With HSE06, we obtain for C on Si's site next to interstitial Cu in α-quartz SiO2 (space group P3221) (charge 0, spin 1/2, about C2 symmetry, nucleus: Si with 4 O at 1.59 to 1.67 Å, 3.76 Å from the atom with the most spin, mean of 2 alike) a N↑ − N↓ in the atom's Voronoi cell of 0.001 electrons.

Calculations on the Co_{i}–C_{Si} complex in elemental silicon-I (charge 0, spin 1/2, about C2v symmetry, nucleus: Si with 4 Si at 2.33 to 2.40 Å and 1 Co at 2.34 Å, 2.34 Å from the atom with the most spin, mean of 2 alike) with HSE06 yield a N↑ − N↓ in the atom's Voronoi cell of 0.016 electrons, a s-orbital spin population in the atom's PAW sphere of 0.001 electrons, a p-orbital spin population in the atom's PAW sphere of 0.013 electrons and a d-orbital spin population in the atom's PAW sphere of -0.003 electrons.

With HSE06, we obtain for the Ru_{i} defect in m-hafnium dioxide (charge +3, spin 1/2, about Ci symmetry, nucleus: Hf with 7 O at 2.03 to 2.28 Å and 1 Ru at 2.58 Å, 2.58 Å from the atom with the most spin, mean of 2 alike) a N↑ − N↓ in the atom's Voronoi cell of -0.004 electrons and a d-orbital spin population in the atom's PAW sphere of -0.004 electrons.

With r2SCAN on HSE06 geometries, we obtain for the V_{Si}–F_{C} complex in 4H-carborundum (space group P63mc, no. 186) (4H polytype, charge +1, spin 1, on the hexagonal site of Si and the quasi-cubic site of C, about Cs symmetry, nucleus: Si with 4 C at 1.83 to 1.91 Å, 1.83 Å from the atom with the most spin, mean of 2 alike, the lower in isotropic coupling's size of 2 such) a N↑ − N↓ in the atom's Voronoi cell of 0.003 electrons.

With DD-PBE0 on HSE06 geometries, we obtain for a vacancy of O in HfZrO4 (space group Pc) (polar orthorhombic phase, Hf and Zr in alternate (001) planes, charge -1, spin 1/2, on the O site with 2 Hf and 2 Zr at a mean 2.19 Å, about C1 symmetry, nucleus: Hf with 6 O at 2.04 to 2.23 Å, 3.39 Å from the atom with the most spin) a N↑ − N↓ in the atom's Voronoi cell of 0.108 electrons.

With HSE06, we obtain for the B_{i} defect in zincblende SiGe (an ordered alloy, charge 0, spin 1/2, about Cs symmetry, nucleus: Ge with 4 Si at 2.41 to 2.47 Å, 3.47 Å from the atom with the most spin) (remark: this charge is never the stable one) a N↑ − N↓ in the atom's Voronoi cell of 0.026 electrons, a s-orbital spin population in the atom's PAW sphere of 0.006 electrons, a p-orbital spin population in the atom's PAW sphere of -0.005 electrons and a d-orbital spin population in the atom's PAW sphere of 0.005 electrons.

Calculations on the Al_{Ti} defect in anatase (titanium(IV) oxide) (charge +1, spin 1, about Cs symmetry, nucleus: Al with 6 O at 1.87 to 2.06 Å, part of the defect, 1.98 Å from the atom with the most spin) with r2SCAN on HSE06 geometries (remark: a lower, rearranged state exists) yield a N↑ − N↓ in the atom's Voronoi cell of -0.013 electrons.

With HSE06, we obtain for the V_{Al}–Si_{Al} complex in α-aluminium oxide (space group R-3c, no. 167) (charge -1, spin 1/2, about C1 symmetry, nucleus: Si with 6 O at 1.75 to 1.88 Å, part of the defect, 5.48 Å from the atom with the most spin) a N↑ − N↓ in the atom's Voronoi cell of 0.000 electrons.

With DD-PBE0 on HSE06 geometries, we obtain for N on O's site in β-Ga2O3 (space group C2/m) (charge 0, spin 1/2, on the O site with 3 Ga at a mean 1.87 Å, about Cs symmetry, nucleus: Ga with 4 O at 1.83 to 1.86 Å, 3.39 Å from the atom with the most spin, mean of 2 alike) a N↑ − N↓ in the atom's Voronoi cell of -0.001 electrons.

With r2SCAN on HSE06 geometries, we obtain for the Si_{i} defect in beta-trisilicon tetranitride (space group P63/m, no. 176) (charge -1, spin 1/2, about Cs symmetry, nucleus: Si with 4 N at 1.72 to 1.80 Å, 2.84 Å from the atom with the most spin, mean of 2 alike) a N↑ − N↓ in the atom's Voronoi cell of 0.016 electrons.